Simulation summary

* WS₂ doped to 10^20 cm⁻³ with niobium and grown at 1100 °C with the anion chemical potential a fraction 0.9 of the way from the anion-poor to the anion-rich limit: HSE06 defect energies with mass action (remark: in holes, at the solubility limit) log10 of the doping limit per cm³ 20.69
* crystal of GaN grown under hydrogen at 10^0 bar, anion share 1 and a temperature of 920 °C, with magnesium doping of 10^15 per cm³: VASP (PBEsol with hybrid band edges) (remark: hydrogen from H2 or its compound with the anion, whichever gives it the lower chemical potential) acceptor level 0.529 eV
* hexagonal YNiP (P6₃/mmc, hexagonal): r2SCAN volume 17 Å³ per atom
* La2TeI2 (R-3m): optB86b-vdW density 5.74 g/cm³, energy above competing phases 2 meV/atom, states at Fermi level 0.55 per eV per atom